Computed values

Compound; System; Functional; Remark; Initial-state Bader charge of Zr (no core hole) [e]; net Bader charge of the core-ionized zirconium atom, core-hole charge included [e]
hydroxylated monoclinic ZrO2 (-111) facet with 4.5 μ-OH groups per nm²; "surface Zr atom (bonded to 8 O; 1.9 Å below the adsorbate-free surface's top heavy atom) beside intact adsorbed Si(OEt)4, θ = 0.75 nm⁻²"; r²SCAN on r²SCAN+rVV10 geometries; a bond of the surface opens; 2.67; 2.71